Computed values

[PET-OMat-S (machine-learned potential)] La₂GaSn₂Ge (P-6m2): shear modulus (Hill average) = 10.63 GPa, Young's modulus (Hill average) = 29.80 GPa, elastic constant C11 = 66.98 GPa, elastic constant C12 = 64.06 GPa, elastic constant C13 = 30.54 GPa, elastic constant C33 = 76.67 GPa
[HISS] AgAu₂Cu₅ (Cmmm): calculated band gap = 0.0 eV
[PET-OMAD-S (machine-learned potential)] ordered In₀.₅Ga₀.₅Se (I4/mcm), at the lattice parameters of InGaTe₂ (remark: without LO-TO splitting): highest zone-center phonon frequency = 244 cm-1
[HSE06 hybrid DFT] In₄P₂BiSb (P-4m2): volume = 31 Å³/atom
[rSCAN] ScAl2CNO (R-3m) (remark: doubtful: it includes the strain energy of another functional's geometry): formation energy = -1.9 eV/atom
[DD-r2SCANH+SOC] AlIn₃S₂Se₄ (Cm): calculated band gap = 3.0 eV
[rVV10] Cu₂PbCl₆ (R3): elastic constant C33 = 23.33 GPa, elastic constant C44 = 4.68 GPa, Poisson's ratio (Hill average) = 0.365
[DFT (PBEsol)] MgAg₂SnTe₄ (I-4), uniaxial strain ε = +1.2% along [100]: energy relative to the unstrained cell = 0.325 meV/atom, uniaxial stress, positive in tension = 0.268 GPa
[DFT (PBEsol)] Ba₄Li₃AgAs₄ (Imm2): volume = 26 Å³/atom
[HSE06 hybrid DFT] MnFe₂ZnN (P4/mmm) (remark: without LO-TO splitting): highest zone-center phonon frequency = 709 cm-1
[SCAN0] Mg₂Hg₅S₇ (R3m): calculated smallest direct gap = 1.749 eV
[HSE06 hybrid DFT] Al2NP (P3m1), -1% biaxial strain in the (0001) plane: calculated smallest direct gap = 0.532 eV
[DFT (PBEsol)] Cd2SiGeP2Bi2 (C2): bulk modulus = 52 GPa
[PET-OMAD-S (machine-learned potential)] CdAl4Sb4Te (R3m) (remark: without LO-TO splitting): highest zone-center phonon frequency = 325 cm-1
[DFT (PBEsol)] La2RhSe (P4/mmm): calculated band gap = 0.0 eV
[HSE06 hybrid DFT] SnGeSi (C2/m): calculated smallest direct gap = 0.839 eV